LAK on r2SCAN geometries gives an H atom (neighbours Zn at 1.63 Å (which has 2 O), Zn at 1.71 Å (3 O); nearest O at 2.58 and 3.10 Å; H at 2.24 Å) at an O vacancy holding two H (charge 0; as two H on metals; the missing O was bonded to 2 Ga and 1 Zn; nearest metals Zn at 1.7 Å, Ga at 2.0 Å, Ga at 2.7 Å, Zn at 2.8 Å and Zn at 3.5 Å) in low-density amorphous structure of InGaZnO₄ at 5.24 grams per cubic centimetre (remark: such values missed their lab check, which had only other elements; a learned potential made the glass; includes a lasting rearrangement of the glass) an electric quadrupole coupling constant C_Q of the ²H nucleus of 0.059 MHz and an EFG tensor asymmetry of 0.48.